{"compound": "SnTe2 (tin ditelluride)", "space_group": "Pa-3", "system": "+3% biaxial strain in the (111) plane", "method": "DFT (PBEsol)", "remark": "doubtful", "D(E) averaged from about 0.4 eV below to about 0.4 eV above EF [states/eV per atom]": 0.528}
{"compound": "TaPb2", "space_group": "Fddd", "method": "OFR2", "D(E) averaged from about 0.4 eV below to about 0.4 eV above EF [states/eV per atom]": 0.543}
{"compound": "VPt3Se6Te2", "space_group": "P3m1", "system": "-2% uniaxial strain along [11-20]", "method": "rev-vdW-DF2", "remark": "doubtful: the cells may differ in a second way, such as a distortion that only some of them made, so their differences needn't come from the stated change", "D(E) averaged from about 0.4 eV below to about 0.4 eV above EF [states/eV per atom]": 0.472}
{"compound": "GeIn2S2Te2", "space_group": "Pmm2", "system": "at 0.5 GPa", "method": "DFT (LDA)", "D(E) averaged from about 0.4 eV below to about 0.4 eV above EF [states/eV per atom]": 0.321}
{"compound": "Nb3NiO8", "space_group": "Cm", "method": "r2SCAN+rVV10", "D(E) averaged from about 0.4 eV below to about 0.4 eV above EF [states/eV per atom]": 0.192, "degree of spin polarisation around EF [%]": -5.65, "max. atomic spin moment ms [Bohr magnetons]": 1.664}
{"compound": "Hf3Zr2TiAu6", "space_group": "Cmm2", "method": "hybrid DFT (HSE06)", "D(E) averaged from about 0.4 eV below to about 0.4 eV above EF [states/eV per atom]": 0.400}
{"compound": "Ga2In2B2AsSb5", "space_group": "Pmm2", "method": "SCAN", "D(E) averaged from about 0.4 eV below to about 0.4 eV above EF [states/eV per atom]": 0.048}
{"compound": "ZrTiN2", "space_group": "P3m1", "method": "LAK", "D(E) averaged from about 0.4 eV below to about 0.4 eV above EF [states/eV per atom]": 0.362}
{"compound": "TaV2Nb2Si10", "space_group": "I4/mmm", "system": "at 5 GPa", "method": "OFR2", "D(E) averaged from about 0.4 eV below to about 0.4 eV above EF [states/eV per atom]": 0.363}
{"compound": "Nb2WMoSe8", "space_group": "Pmm2", "method": "DFT (LDA)", "D(E) averaged from about 0.4 eV below to about 0.4 eV above EF [states/eV per atom]": 0.424}
{"compound": "NbMo3SSe7", "space_group": "Pm", "method": "vdW-DF2", "D(E) averaged from about 0.4 eV below to about 0.4 eV above EF [states/eV per atom]": 0.420}
{"compound": "IrNi6AgAl8", "space_group": "Cmmm", "method": "DFT (r2SCAN)", "D(E) averaged from about 0.4 eV below to about 0.4 eV above EF [states/eV per atom]": 0.381}
{"compound": "Sc8Pt4Cu2ZnCd", "space_group": "P2/m", "system": "-2.4% biaxial strain in the (001) plane, other dimensions held", "method": "hybrid DFT (HSE06)", "D(E) averaged from about 0.4 eV below to about 0.4 eV above EF [states/eV per atom]": 0.446, "total energy per atom referenced to zero strain [meV per atom]": 18.47, "half-trace of the in-plane stress tensor (compression negative) [GPa]": -7.248}
{"compound": "Pd2ScTe3", "space_group": "P-3m1", "method": "hybrid DFT (HSE06)", "D(E) averaged from about 0.4 eV below to about 0.4 eV above EF [states/eV per atom]": 0.410}
{"compound": "Sr4Au2O", "space_group": "P2_1/m", "system": "on the lattice of Ba4Au2O", "method": "DFT (r2SCAN)", "D(E) averaged from about 0.4 eV below to about 0.4 eV above EF [states/eV per atom]": 0.494}
{"compound": "SrPtSn", "space_group": "P2_13", "method": "DFT (LDA)", "D(E) averaged from about 0.4 eV below to about 0.4 eV above EF [states/eV per atom]": 0.382}